When the point defect Mo(i) in 4H-carborundum (4H polytype, charge +1, spin 1/2, about C3v symmetry, nucleus: C with 4 Si at 1.88 Å, 5.08 Å from the atom with the most spin, mean of 3 alike) is calculated with hybrid DFT (HSE06), the principal ¹³C hyperfine value (smallest in size) is 4.00 MHz, the principal ¹³C hyperfine value (middle in size) is 4.05 MHz, the principal ¹³C hyperfine value (largest in size) is 5.85 MHz and the core-polarization part of the isotropic ¹³C hyperfine coupling is -0.47 MHz.